Task: estimate the transition-state theory on ωB97M-V//r2SCAN+rVV10 result for the reaction O-H* + RuCp2 → O-Ru(C5H5)* + CpH (RuCp2 = bis(cyclopentadienyl)ruthenium) at a full inhibitor layer of butylphosphonic acid (bound by BuPO3H2 + OH* → PC4H10O3* + H2O; 3.4 per nm²) on a-SiO2 (4.1 OH/nm²) (supercell area 1.45 nm², p_gas = 10 Pa) (remark: not checked against measurements; a structure isn't fully relaxed; from a constrained structure, not a true saddle; one patch of a glass that a learned potential made; the final products' energy is unknown; the slab has a lower form; with estimated vibrations).
Answer: log10 of the net turnover frequency in s⁻¹ at 150 °C, neglecting competing reactions -73.8, log10 of the net turnover frequency in s⁻¹ at 250 °C, neglecting competing reactions -59.9 and log10 of the net turnover frequency in s⁻¹ at 350 °C, neglecting competing reactions -50.4